First-principles data

## U2H2IBr3 (P3m1)
r2SCAN+rVV10 results
in-plane (ab) electron effective mass: 1.2 m₀
me* along c: 39 m₀

## Na2BiInO4 (P2/m)
DFT (r2SCAN) results
me* along a: 0.41 m₀
b-axis electron effective mass: 0.42 m₀
out-of-plane (⊥ ab) electron effective mass m*: 6.0 m₀